First-principles data

* orthorhombic Zr$_{4}$BN$_{3}$ [#65]: r2SCAN meta-GGA volumetric mass density 6.84 g/cm^3, formation energy with respect to competing phases 44 meV atom⁻¹, atomization energy per atom 7.06 eV/atom, total density of states (TDOS) at E$_{F}$ 0.25 per eV per atom
* monoclinic Mg$_{4}$Al(001) slab [#12]: r²SCAN+rVV10 surface energy σ 0.68 J/m2
* monoclinic AgCdInS$_{3}$ [#8]: HSE06 hybrid DFT theoretical bandgap 1.26 eV
* monoclinic CdSnSbP [#9]: G0W0 with spin-orbit coupling theoretical bandgap 0.44 eV